Calculated properties

Crystal; Symmetry; Case; Functional; Remark; Result
tetragonal double perovskite Sr2ZnWO6; -; (100) surface, 5.5 Å thick; PET-OMat-S+D3(BJ) (machine-learned potential); -; specific surface energy 1.2 J m⁻²
RhCu4Al5; -; (110) film, about 9 Å thick ({310} on the underlying cubic axes), with Co for the outermost Cu; HSEsol; doubtful; net magnetization 0.2 Bohr magnetons per atom
Ca2Ag6Zn; P-3m1; Ni substituting for Ag, site fraction 1/18; r2SCAN meta-GGA; -; electronic density of states near the Fermi level (within about 0.4 eV) 0.374 states/eV per atom
ScInMnSe3; Cmcm; -; HSE06 hybrid DFT; "not the ground state; doubtful"; calculated energy gap 0.4 eV
Rb2Po3; Cc; neutral vacant Po site (site 1 of 3), supercell of 30 atoms, under rubidium-rich conditions; PET-MAD-S 1.6+D3(BJ) (machine-learned potential); -; E_f -0.5 eV
CaPdNi2; R-3m; neutral vacant Ca site (6-fold site), 36-atom host supercell; r2SCAN meta-GGA; -; "electronic density of states near the Fermi level (within about 0.4 eV) 0.722 states/eV per atom; spin polarization near the Fermi level -52.28 %; net spin magnetization integrated over the cell 10.26 μB; largest atomic spin magnetic moment 0.662 μB"
PtSeTe; P3m1; -; DFT (PBEsol); -; electronic density of states near the Fermi level (within about 0.4 eV) 0.370 states/eV per atom
Ti3Ga; Pm-3n; neutral H interstitial, 32-atom cell; r2SCAN meta-GGA; -; maximum displacement of a host atom from its unrelaxed position 0.063 Å
SrZn2Al6; P4/mmm; La substituting for Sr, site fraction 1/4; MS-PBEl; doubtful; electronic density of states near the Fermi level (within about 0.4 eV) 0.413 states/eV per atom
SrLaCu2As2; P-3m1; neutral Sr-on-La antisite defect, 24-atom host supercell; DFT (PBEsol); -; electronic density of states near the Fermi level (within about 0.4 eV) 0.355 states/eV per atom
Ta2W3; P4/mmm; (001) surface, 8.0 Å thick; HSE06 hybrid DFT; -; calculated energy gap 0.0 eV
SnSi11; Pm; As substituting for Si (site 6 of 11), site fraction 1/22; r2SCAN meta-GGA; -; substitutional energy 0.4 eV